Compound  Method  Remark  Band offset CBM(top layer) − CBM(bottom layer) [eV]
PbFI/ZrNBr bilayer  r²SCAN+rVV10 with HSE06 band edges  -  0.240
MoSeS/PtS2 bilayer  r²SCAN+rVV10 with HSE06 band edges  -  -0.0894
PtTeSe/MoSSe bilayer  r²SCAN+rVV10 with HSE06 band edges  -  -0.804
WTeSe/WSeS bilayer  r²SCAN+rVV10 with HSE06 band edges  -  0.0778
MoSTe/GaS bilayer  r²SCAN+rVV10 with HSE06 band edges  -  0.262
HfSe2/MoSe2 bilayer  r²SCAN+rVV10 with HSE06 band edges  -  -0.906
ZrS2/ZrSeS bilayer  r²SCAN+rVV10 with HSE06 band edges  -  -0.138
SnSe2 on SiH  r²SCAN+rVV10 with HSE06 band edges  unreliable, as it has next to no gap  -2.34
In2Se3-tet on PtSe2  r²SCAN+rVV10 with HSE06 band edges  -  0.101
PtSSe/WSeS bilayer  r²SCAN+rVV10 with HSE06 band edges  -  0.0880
WTe2 on HfSe2  r²SCAN+rVV10 with HSE06 band edges  unreliable, as it has next to no gap  1.07
MoS2 on HfSSe  r²SCAN+rVV10 with HSE06 band edges  -  0.618
ZrSSe/Mo0.5W0.5Te2 bilayer  r²SCAN+rVV10 with HSE06 band edges  unreliable, as it has next to no gap  -1.15
ZrS2/CdPSe3 bilayer  r²SCAN+rVV10 with HSE06 band edges  -  -1.11
MoSe2 on WS2  r²SCAN+rVV10 with HSE06 band edges  -  -0.0258
WS2 on MoSSe  r²SCAN+rVV10 with HSE06 band edges  -  -0.138